First-principles data

Compound  Space group  System  Theory  Remark  Result
free sheet of graphene  -  etch step O2(g) → 2 O (each on 2 C) (O2 breaking its O-O bond), 1.30 nm^2 surface supercell  RPBE//r²SCAN+rVV10  not checked against measurements; a lower path may exist  activation energy from the adsorbed state 3.58 eV; ETS − E_separated reactants 3.65 eV; Ea,rev 1.36 eV; overall activation energy, taken as the largest climb from any state to a later one 3.65 eV
SiC (silicon carbide)  F-43m, #216  In_Si at the Si core of the Lomer edge dislocation, Burgers vector 1/2⟨110⟩, line along ⟨110⟩, glide plane (001), core structure: 5/7 ring, one defect per 12.3 Å of line  HSE06 on r²SCAN geometries  the same calculation in r2SCAN missed its lab check in Si; the crystal between the cell's cores is strongly sheared  dislocation binding energy for a Fermi level 0.34 eV above the valence band maximum, positive if attractive 2.03 eV; dislocation binding energy for a Fermi level 2.18 eV above the valence band maximum, positive if attractive 1.74 eV
O-site F in amorphous Ga-Zn mixed oxide ([Ga]:[Zn] = 5:1)  -  O site, originally CN = 3 with r(O–Ga) = 1.84, 1.86 Å and r(O–Zn) = 2.03 Å, EC − EF = 0, w.r.t. ½F2 and ½O2  DD-PBE0  a learned potential made the glass; not checked against measurements; one site in one model; it settled at another place or with other bonds  formation energy in charge state +1 0.64 eV
SiO2 film on Si3N4  -  interstitial O (charge 0; 0.5 Å into the amorphous Si3N4 from the interface; nearest its centre are O at 0.0 Å, Si at 1.6 Å and Si at 1.6 Å) in a stack  PBEsol on HSE06 geometries  atoms' shifts narrowly missed their lab check; one small model of the interface  defect-induced ΔEB(Si 2p) (initial state, one atom 3.7 Å from the defect center, higher of 2 distinct values there) 0.09 eV; N 1s ΔBE due to the defect (initial state, single atom, r = 3.8 Å from the defect centre) 0.24 eV
clean (110) AlAs  -  reaction Te(C2H5)2(g) → TeC2H5* + C2H5* (dissociative adsorption; TeC2H5 goes to the As atom and C2H5 to the Al atom) at two bonded surface atoms (bare Al and bare As), slab area 1.36 nm² per cell  RPBE//r²SCAN+rVV10  not checked against measurements  E_ads before reaction (negative = bound) -0.52 eV; final-state energy referenced to the separated reactants -0.54 eV
HfO2 (hafnium dioxide)  Pca2_1, #29  Al_Hf–H_i pair, charge state -1, total spin 1/2, approximate point group C1  r²SCAN on HSE06 geometries  this charge is never the stable one; the electron may be partly the host's own  total spin population on the Al atoms 0.00 electrons; total spin population on the H atoms 0.01 electrons; total spin population on the Hf atoms 0.63 electrons; total spin population on the O atoms 0.36 electrons
reaction RuOF4* + Si* → RuOF3* + SiF* on Ru(0001) precovered with 11.8 Si per nm²  -  cell cross-section 1.02 nm^2  harmonic transition-state theory on RPBE//rev-vdW-DF2  the surface itself rearranges; an adsorbed state may be short-lived; it may split as it lands; the layer has a lower arrangement that the search missed; the barrier may be too high, as the path starts above the reactants' lowest state; the layer rearranges into a higher form than its reference, and a lower one may exist; only an estimate, as no saddle converged; may be too fast, as any rise to the separated fragments isn't counted  common logarithm of the rate constant of the forward reaction in s⁻¹ per site, at 200 °C and unit coverages -6.7; common logarithm of the rate constant of the forward reaction in s⁻¹ per site, at 300 °C and unit coverages -3.2; common logarithm of the rate constant of the forward reaction in s⁻¹ per site, at 400 °C and unit coverages -0.8
amorphous In-Ga oxide (In:Ga = 1:1)  -  In atom (bonded to 5 O; to 6 O without the defect; 1.98 Å from the defect) at an O vacancy (charge 0; the missing O was bonded to 3 In and 1 Ga; nearest metals In at 1.7 Å, In at 2.0 Å, In at 2.4 Å, Ga at 2.4 Å and Ga at 3.4 Å)  HSE06 on r²SCAN geometries  such values missed their lab check, which had only other elements; a learned potential made the glass  indium-115 quadrupolar coupling C_Q -182 MHz
beta-gallia  -  Al_Ga–Mg_Ga pair, charge 0, spin 1/2, on the Ga site with 6 O at a mean 2.00 Å and the Ga site with 6 O at a mean 2.00 Å, about C1 symmetry, nucleus: Ga with 4 O at 1.81 to 1.86 Å, 3.23 Å from the atom with the most spin  r²SCAN on HSE06 geometries  -  ⁶⁹Ga quadrupole coupling constant 16.9 MHz; local spin population from Voronoi analysis -0.003 electrons
SiF-NH + F⁻ reaction (aq, Si–N cleavage, corner site of the Si4(NH)6 cage model of silicon nitride, other corners bearing H)  -  3 additional explicit H₂O, etchant at 1 mol L⁻¹, associative reaction path  ωB97M-V/SMD//B3LYP-D4  this method missed its lab check  Int3 adduct free energy vs. free reactants (25 °C) 39.2 kJ/mol
Ga-Zn-O in the amorphous phase (Ga:Zn at. ratio 2:1)  -  Ga atom (bonded to 5 O; 3.46 Å from the defect) at interstitial H (charge -1; as H on metal; nearest metals Zn at 1.6 Å, Ga at 1.9 Å, Ga at 2.9 Å, Ga at 2.9 Å and Ga at 3.0 Å)  r2SCAN  not checked against measurements; a learned potential made the glass; usually not the lowest form at this charge; without the cell's charged background, about 0.2 eV higher per unit of positive charge; with the core hole its sign may differ  ΔEB(Ga 1s, initial state) with respect to the pristine-film Ga average -0.52 eV; initial-state Ga 1s core-level shift (CLS) from the same atom's binding energy in the pristine structure -0.16 eV
In-Ga-Zn oxide (amorphous, 2:3:1 metal atomic ratio)  -  O atom (of a hydroxyl; neighbours Zn at 1.97 Å (which has 4 O), In at 2.14 Å (5 O), In at 2.55 Å (6 O); H at 0.974 Å; 0.97 Å from the defect) at interstitial H (charge +1; as a hydroxyl; nearest metals Zn at 2.3 Å, Ga at 2.6 Å, In at 2.6 Å, In at 2.7 Å and Ga at 2.9 Å), spectral broadening 1 eV, measured ZnO peak used as the energy calibration standard  r²SCAN with a full core hole  such values missed their lab check; a learned potential made the glass  X-ray absorption onset E_onset at the O K edge (0.25 Mb criterion) 533.01 eV; center of mass of the O K-edge XAS spectrum between 528 and 548 eV 539.59 eV; position of the 1st of 4 absorption peaks at the O K edge 537.0 eV; energy of the 2nd of 4 peaks in the O K-edge XANES 538.7 eV; oxygen K-edge NEXAFS peak position (3rd peak out of 4) 543.5 eV; O K-edge XAS peak position (4th of 4 peaks) 546.9 eV
aqueous-phase [Ba(HPO4)(H2O)7]  -  distorted dodecahedral, singlet, ligand bound by 1 phosphoryl O, protonated at phosphoryl O; ligand, in any protonation state: phosphate  ωB97M-V/SMD//B3LYP-D4 with no outer waters  -  partial charge on Ba from IAO population analysis 1.83 e; IAO charge on the HPO4 ligand -1.75 e; average H2O ligand charge (IAO) -0.01 e; IAO partial charge of the most positively charged hydrogen atom 0.423 e
TiN(111), with a full layer of NH in the places of the next N  -  surface N atom (bonded to H and 3 Ti, and to Al of the adsorbate; 0.2 Å above the adsorbate-free surface's top heavy atom) beside the adsorbed product of the step N-H* + AlCl3 → N-AlCl2* + HCl, coverage 1.08 per nm²  r²SCAN ΔSCF on r²SCAN+rVV10 geometries  its lab check passed, but had no case like this; an idealized termination; the product may have lower forms  N 1s core-level binding energy relative to EF (calibrated against one experimental peak) 397.28 eV; N 1s binding energy shift relative to the substrate peak 0.06 eV; initial-state contribution to the N 1s core-level shift relative to the substrate peak -0.67 eV; final-state (screening) contribution to the N 1s binding energy shift from the substrate line 0.73 eV
CdTe (cadmium telluride)  F-43m, #216  under uniaxial strain perpendicular to (100), in-plane lattice parameters fixed  r2SCAN  -  stored elastic energy at 18% elongation 158.3 meV atom⁻¹; stored elastic energy at 21% elongation 209.7 meV atom⁻¹; stored elastic energy at 24% elongation 266.5 meV atom⁻¹
sphalerite-type GaN with Zn and Ge occupying 25% and 25% of the cation sublattice, respectively  -  0 GPa, Ga24Zn12Ge12N48 quasirandom supercell, single configuration  r2SCAN  not checked against measurements  energy above the wurtzite phase 1.7 meV per formula unit